First-principles data

According to DFT (PBEsol), TiWCu [P4/nmm] has a formation energy from the elements of -0.1 eV/atom. According to HSE06 hybrid DFT, Ag2CdGeTe4 [I-4] has a formation energy from the elements of -0.3 eV/atom. At the r²SCAN+U level, Mn2VO5 [C2/c] shows a formation energy from the elements of -2.2 eV/atom. According to r2SCAN meta-GGA, InB3O6 [Pca2_1] has a formation energy from the elements of -2.3 eV/atom. At the r2SCAN meta-GGA level, Ti2In2N [P6_3/mmc] shows a formation energy from the elements of -0.9 eV/atom. According to r2SCAN meta-GGA, Li2ZnMnF6 [R-3] has a formation energy from the elements of -2.9 eV/atom. According to r2SCAN meta-GGA, IrBi3 [Pnma] has a formation energy from the elements of 0.0 eV/atom. At the r2SCAN meta-GGA level, PrMo2Si2C [P4/mmm] shows a formation energy from the elements of -0.5 eV/atom. At the r2SCAN meta-GGA level, CaMg8 [I4/mmm] shows a formation energy from the elements of 0.0 eV/atom. At the r2SCAN meta-GGA level, Ta2Cu [I4/mcm] shows a formation energy from the elements of 0.0 eV/atom. At the r2SCAN meta-GGA level, Ba2FeReO6 [Fm-3m] shows a formation energy from the elements of -2.4 eV/atom. At the r2SCAN meta-GGA level, Pr3NiSn7 [Amm2] shows a formation energy from the elements of -0.6 eV/atom. At the r2SCAN meta-GGA level, Ag2In [P4_2/mnm] shows a formation energy from the elements of 0.0 eV/atom. At the r2SCAN meta-GGA level, Sr7TiN6 [Pbcn] shows a formation energy from the elements of -1.0 eV/atom. At the r2SCAN meta-GGA level, BaZnB2O5 [C2] shows a formation energy from the elements of -2.6 eV/atom. At the r2SCAN meta-GGA level, NdThCo4 [Pmmm] shows a formation energy from the elements of -0.1 eV/atom. At the r2SCAN meta-GGA level, CeNiTl [P-62m] shows a formation energy from the elements of -0.3 eV/atom. At the r2SCAN meta-GGA level, Sc4PtTe [Pnma] shows a formation energy from the elements of -1.0 eV/atom. At the r²SCAN+rVV10 level, YPtBi [F-43m] shows a formation energy from the elements of -1.2 eV/atom. According to r2SCAN meta-GGA, SnAs4O12 [Pbcn] has a formation energy from the elements of -1.3 eV/atom. At the r2SCAN meta-GGA level, FePd6 [R-3m] shows a formation energy from the elements of 0.0 eV/atom. At the HSE06 hybrid DFT level, KTlSe [P2_1/m] shows a formation energy from the elements of -0.8 eV/atom. At the r²SCAN+rVV10 level, Ba2In2Se5 [Pbca] shows a formation energy from the elements of -1.5 eV/atom. At the r2SCAN meta-GGA level, CoBe3 [I4/mmm] shows a formation energy from the elements of -0.2 eV/atom.